First-principles data

[CCSD(T)//ωB97X-D3(BJ)] dissociative attachment process e + SbCl2Br → Cl + SbClBr⁻ in the gas phase (remark: not checked against measurements; a ground state's spin is unsure): thermochemical threshold energy at 0 K = 1.40 eV
[LAK on r²SCAN geometries] amorphous In-Ga-Zn oxide (In:Ga:Zn = 5:1:6), In atom (bonded to 5 O; 3.82 Å from the defect) at an O vacancy (charge +2; the missing O was bonded to 2 In and 2 Zn; nearest metals Zn at 1.9 Å, In at 2.2 Å, In at 2.3 Å, Zn at 2.6 Å and Ga at 3.2 Å) (remark: such values missed their lab check, which had only other elements; a learned potential made the glass): quadrupole coupling C_Q of ¹¹⁵In = 282 MHz
[r2SCAN meta-GGA] amorphous In-Ga-Zn oxide (In:Ga:Zn = 4:1:1), Ga atom (bonded to 5 O at 1.88 to 2.00 Å), defect-free, quenched sample 2 (remark: such values missed their lab check; a learned potential made the glass): quadrupole coupling C_Q of ⁷¹Ga = 7.6 MHz, field-gradient asymmetry η = 0.40
[rev-vdW-DF2] step from cyclo[C(CHC)CHCHCHCH]* and O* (initial state) to cyclo[C(CHC)CCHCHCH]* and OH* (final state) on the Ru(0001) facet: C-H distance in the transition state (breaking bond) = 1.73 Å, H-O distance in the transition state (forming bond) = 1.05 Å, magnitude of the transition state's imaginary frequency (rigid slab) = 55 cm-1, net Bader charge on the adsorbate in the transition state = -1.53 e, zero-point correction to the forward barrier = -0.08 eV
[HSE06 on r²SCAN geometries] amorphous In-Ga-Zn-O (In:Ga:Zn = 5:1:3), In atom (bonded to 5 O; 3.01 Å from the defect) at interstitial H (charge -1; as a hydroxyl; nearest metals Ga at 2.4 Å, In at 2.4 Å, In at 2.7 Å, Ga at 2.9 Å and In at 2.9 Å) (remark: such values missed their lab check, which had only other elements; a learned potential made the glass; the structure isn't a minimum in HSE06; metals trap two of the electrons, and in HSE06 such forms are almost never as stable as charge +1; includes a lasting rearrangement of the glass): quadrupole coupling C_Q of ¹¹⁵In = 162 MHz
[ωB97X-D3(BJ)] gaseous Ti(NMe2)4⁻, doublet, anion of: tetrakis(dimethylamido)titanium (TDMAT): zero-point energy = 8.787 eV
[r²SCAN+rVV10] Mo_3 cluster on the clean RuO2(110) surface, most stable configuration found, no reaction with the surface (remark: this method missed its lab check; a much lower form may have been missed; rests on an intact structure that is metastable against reacting with the surface; the slab's magnetism may be an artefact): energy to detach one atom as an isolated adatom = 1.15 eV
[r2SCAN meta-GGA] barium copper phosphide (BaCuP) (space group P63/mmc, no. 194), at the r2SCAN equilibrium geometry: mean Fermi velocity = 4.23 ×10⁵ m/s
[detailed balance with unit sticking on optB88-vdW//rev-vdW-DF2] SiH2Cl2 on the Si/Ti-terminated C54 TiSi2(131) surface (a < b < c setting) (remark: the same calculation in rev-vdW-DF2 missed its lab check on binding energies; some starts fell apart, so it may be short-lived): log10 of the desorption rate constant in s⁻¹ (200 °C) = -0.2, log10 of the desorption rate constant in s⁻¹ (300 °C) = 2.7, log10 of the desorption rate constant in s⁻¹ (400 °C) = 4.7
[B2GP-PLYP-D3(BJ)//ωB97X-D3(BJ)] gas-phase dissociation GaMe(NHMe) → GaMe + NHMe (remark: not checked against measurements): bond dissociation energy at 0 K = 1.87 eV
[HSE06 hybrid DFT] beta-trisilicon tetranitride (space group P63/m, no. 176), Zn substitutional on Si, total spin moment of 1 μB in the -1 charge state and 0 μB in the -2 charge state: transition level above valence band (-1/-2) = 1.48 eV, transition level below conduction band (-1/-2) = 4.28 eV
[r2SCAN meta-GGA] amorphous form of InGaZnO4, O atom (bonded to 1 Ga and 2 Zn; 2.85 Å from the defect) at an O vacancy holding one H (charge +1; as H on metal; the missing O was bonded to 2 Ga and 1 Zn; nearest metals Ga at 1.8 Å, Zn at 2.0 Å, Ga at 2.8 Å, In at 2.9 Å and In at 3.4 Å) (remark: not checked against measurements; a learned potential made the glass; includes a lasting rearrangement of the glass; without the cell's charged background, about 0.2 eV higher per unit of positive charge; with the core hole its sign may differ): initial-state O 1s binding-energy shift (relative to its element's mean in the defect-free film) = -0.68 eV, initial-state O 1s binding-energy shift (relative to the same atom without the defect) = -0.01 eV
[rev-vdW-DF2] CH2NCH* → CH2N* + CH* on Si-terminated TaSi2(10-12) (remark: the surface itself rearranges; the barrier may be far too high, as the path may not begin at the reactant's lowest pose): C-N distance in the transition state (breaking bond) = 1.85 Å, magnitude of the transition state's imaginary frequency (rigid slab) = 575 cm-1, net Bader charge on the adsorbate in the transition state = -2.37 e, zero-point correction to the forward barrier = -0.08 eV
[r²SCAN+rVV10] Al(111)-supported Pt2 cluster, most stable flat-lying geometry: shortest Pt-Pt distance within the cluster = 2.85 Å, shortest distance to a surface Al atom = 2.32 Å, net Hirshfeld spin moment on the cluster = 0.0 μB, adhesion energy against the free cluster frozen in this shape (positive if bound) = 10.76 eV
[harmonic transition-state theory on r²SCAN+rVV10//rev-vdW-DF2] CCN* → C2* + N* on Al/Rh-terminated RhAl(110) (remark: the same calculation in rev-vdW-DF2 missed its lab check on barriers): log10 of the forward rate constant in s⁻¹ (200 °C) = -8.8, log10 of the forward rate constant in s⁻¹ (300 °C) = -5.1, log10 of the forward rate constant in s⁻¹ (400 °C) = -2.6, log10 of the backward rate constant in s⁻¹ (300 °C, per site at unit coverages) = -7.3
[r²SCAN+rVV10] CO on N's site in free-standing monolayer h-BN: most stable charge with Fermi level in mid gap = 0.00 e
[r²SCAN+rVV10] clean Si0.25Ge0.75(001)-2×1, band of the Si-H stretch of SiH3 bonded to Si (the higher in wavenumber of 2 such; one mode per cell) at the reacting site after the step Si2H6(g) → Si2H5* + H* (at the two atoms of one dimer (bare Si and bare Si)), cell area 2.5 nm² (remark: the product may have lower forms): harmonic wavenumber = 2205 cm-1, anharmonic wavenumber (Morse estimate) = 2127 cm-1, harmonic wavenumber with D in place of H = 1577 cm-1
[DFT (PBEsol)] polar Pca2₁ orthorhombic HfO2, (011) film, 0% biaxial strain, homogeneous switching via Pbcm with O crossing the cation planes (remark: the same calculation in r2SCAN+rVV10 missed its lab check; real films switch at far lower fields): intrinsic coercive field from the path's steepest slope (forward) = 18.2 MV/cm, intrinsic coercive field from the path's steepest slope (backward) = 18.2 MV/cm
[r²SCAN+rVV10] short-circuited TiN(111)/wz-Al0.67Sc0.33N(0001)/TiN(111) heterostructure with each electrode terminated by its N plane, thickness = 8 cation planes, lower-concentration cation in ordered zigzag chains, misfit strain applied to the rock-salt TiN electrodes, abrupt interfaces and a single domain assumed (remark: not checked against measurements; the electrode is strained by up to 5.6%): out-of-plane electric field in the film (negative if it opposes the polarization) = 0.1 MV/cm
[r²SCAN+rVV10] free-standing (011) slab of polar orthorhombic (Pca21) Hf0.5Zr0.5O2 with 8 cation layers, polarization along the c axis, alternating Hf/Zr layers, coverage of 3 HF per 37 Å² on each surface (remark: not checked against measurements): mean bond length of OH bound to 3 cations (at the polarization's positive face) = 2.27 Å, mean Bader charge of OH bound to 3 cations (at the polarization's positive face) = -0.67 e, mean bond length of H2O bound to 1 cation (at the polarization's positive face) = 2.18 Å, mean Bader charge of H2O bound to 1 cation (at the polarization's positive face) = 0.06 e
[ωB97M-V/C-PCM//B3LYP-D4] the aqueous cleavage of the Si-P bond of SiH2(OH)-PH2 (a cluster model of phosphorus-doped silicon) by F⁻, 3 further explicit waters, etchant at 1 mol/L, associative path (remark: this method missed its lab check; the change with temperature is unreliable): log10 of the Eyring rate per bond in s⁻¹ (80 °C, 1 mol/L of etchant) = 5.9
[transition-state theory on rev-vdW-DF2//r²SCAN+rVV10] amorphous SiO2 with 4.1 OH per nm², reaction O-H* + SiH3(NMe2) → O-SiH3* + HNMe2 (first ligand exchange), 1.45 nm² cell (remark: r2SCAN+rVV10 missed its lab check on barriers; a lower path may exist; one patch of a glass that a learned potential made; the products lie above the transition state): log10 of the rate of crossing the barrier in s⁻¹ (from the gas at 1 Torr, per free site, 400 °C) = 4.1, log10 of the rate constant of crossing the barrier in s⁻¹ (from the adsorbed state, 100 °C) = 10.3, log10 of the rate constant of crossing the barrier in s⁻¹ (from the adsorbed state, 200 °C) = 10.6, log10 of the rate constant of crossing the barrier in s⁻¹ (from the adsorbed state, 300 °C) = 10.8, log10 of the rate constant of crossing the barrier in s⁻¹ (from the adsorbed state, 400 °C) = 10.9
[r²SCAN+rVV10] P21/c monoclinic phase of Hf0.5Zr0.5O2 with Sm dopants at 6.25% of cation sites and charge-neutralizing O vacancies at 1.56% of sites, fully relaxed Hf15Zr15Sm2O63 supercell, one special quasi-random structure (remark: not checked against measurements): Hill bulk modulus = 190 GPa, Hill shear modulus = 89 GPa
[LC-ωPBE-D3(BJ)/SMD//B3LYP-D4 with no outer waters and a literature proton hydration energy] aqueous half-reaction [Co(HO2)(H2O)5]²⁺ + e⁻ ⇌ [Co(HO2)(H2O)5]⁺, ligand, in any protonation state: peroxide (remark: the same calculation in ωB97M-V/SMD missed its lab check; the method's mean absolute error on like measurements is 0.44 V; a ligand is largely a radical, so the oxidation state is only formal): standard reduction potential vs SHE = 0.92 V
[ωB97M-V//PBE0-D3(BJ)] gas-phase reaction BMe2(NiPr2) → BHMe2 + iPrN=CMe2 (remark: not checked against measurements): activation enthalpy at 298 K (one step) = 203.6 kJ/mol, Gibbs energy of activation at 298 K and 1 bar (one step) = 204 kJ/mol, Gibbs energy of activation at 500 K and 1 bar (one step) = 202 kJ/mol, Gibbs energy of activation at 700 K and 1 bar (one step) = 201 kJ/mol
[ωB97X-D3(BJ)] gaseous CoCl, name: cobalt monochloride: Co-Cl distance = 2.103 Å
[LAK on r²SCAN geometries] amorphous Ga2O3, H atom (neighbours Ga at 1.56 Å (which has 3 O), Ga at 1.92 Å (4 O); nearest O at 2.17 and 2.56 Å) at an O vacancy holding one H (charge +1; as H on metal; the missing O was bonded to 4 Ga; nearest metals Ga at 1.8 Å, Ga at 2.1 Å, Ga at 2.2 Å, Ga at 2.3 Å and Ga at 3.4 Å) (remark: such values missed their lab check, which had only other elements; a learned potential made the glass): quadrupole coupling C_Q of ²H = 0.088 MHz, field-gradient asymmetry η = 0.32
[r²SCAN+rVV10] clean Si(111)-2×2 with adatoms, reaction SiH3Cl(g) → SiH2Cl* + H* (dissociative adsorption; SiH2Cl goes to the Si rest atom and H to the Si adatom) at an adatom and the nearest rest atom (bare Si and bare Si), 1.54 nm² cell: zero-point correction to the activation barrier (from the adsorbed state) = -0.04 eV, zero-point correction to the transition-state energy (relative to the separated reactants) = -0.03 eV, zero-point correction to the adsorption energy before reaction = 0.01 eV, zero-point correction to the reaction energy (from the separated reactants to the product) = 0.04 eV
[PBEsol on HSE06 geometries] wurtzite ZnO (space group P63mc), N on O's site next to N on O's site, charge -1, spin 1/2, about Cs symmetry, nucleus: Zn with 2 N at 1.95 to 1.96 Å and 2 O at 2.01 Å, 1.95 Å from the atom with the most spin: quadrupole coupling eQVzz/h of ⁶⁷Zn = 1.62 MHz, net spin on the atom (in its Voronoi cell) = 0.077 electrons
[r2SCAN meta-GGA] the (11-21) twin boundary in WC-type WC (remark: not checked against measurements): work of separation = 6.26 J/m²
[RPBE//r²SCAN+rVV10] clean W(110), inhibitor layer of (dimethylamino)dimethyl(octyl)silane (bound by SiMe2(nOct)(NMe2) → SiC11H26N* + CH3*), 1.48 nm² supercell (remark: r2SCAN+rVV10 missed its lab check on layers' densities and losses; this form may be reached only by further steps): saturation coverage (until sites run out or further molecules gain over 1.6 eV less than the first) = 1.3 molecules per nm²
[DD-PBE0 on r²SCAN geometries] added Sc atom in a-Al2O3, energetically preferred site of each cell, arithmetic mean over cells (remark: not checked against measurements; a learned potential made the glass; charge or spin leaves the guest in some cells; an electronic state is unsure): transition level above valence band (+1/0) = 6.49 eV